DFT results

formula  theory  remark  result
Rh2P/6H-SiC(000-1)  r2SCAN with HSE06 band edges  this method failed its lab check  Schottky barrier Φn 0.74 eV; Schottky barrier Φp 2.17 eV
cubic Co2FeSi(110) on top of cubic Cu3VS4(110)  r2SCAN+rVV10 with HSE06 band edges  this method failed a lab check: a barrier's change between two metals on one substrate  Schottky barrier Φn 0.81 eV; Schottky barrier Φp 1.19 eV
MgAg/F-terminated diamond(111)  r2SCAN with HSE06 band edges  this method failed its lab check  Schottky barrier Φn 0.19 eV; Schottky barrier Φp 5.11 eV
amorphous Si0.8P0.2O2.1–GaAs interface  r2SCAN with hybrid band edges  a learned potential made the glass; this method failed its lab check  band offset CBM(Si0.8P0.2O2.1) − CBM(GaAs) 3.661 eV; band offset VBM(GaAs) − VBM(Si0.8P0.2O2.1) 4.335 eV